First-principles data

Within DFT (PBEsol), MgZnSi2N4 (P2/m) (remark: doubtful: it includes the strain energy of another functional's geometry) is found to have an energy of mixing from ZnSiN2 and MgSiN2 in the R-3m structure of -9.830 meV/atom.